DD-RSH-CAM gives the Cu_C defect in zinc blende silicon carbide a distance from the Cu atom to its nearest neighbour, C (charge +3) of 2.13 Å, a displacement of the Cu atom from the lattice site (charge +3) of 1.35 Å, a distance from the Cu atom to its nearest neighbour, Si (charge +2) of 2.18 Å, a displacement of the Cu atom from the lattice site (charge +2) of 0.22 Å, a distance from the Cu atom to its nearest neighbour, Si (charge +1) of 2.12 Å and a displacement of the Cu atom from the lattice site (charge +1) of 0.26 Å. HSE06 gives the Cu_C defect in cubic diamond (carbon) a distance from the Cu atom to its nearest neighbour, C (charge -2) of 1.77 Å and a displacement of the Cu atom from the lattice site (charge -2) of 0.04 Å.